Calculated properties

ZrP2O6F2 (space group P-3m1) / OFR2 (remark: doubtful) / hole mass (harmonic mean over directions): 2.284 m_e
CdI2-type HfS2 / LDA / hole mass (harmonic mean over directions): 0.721 m_e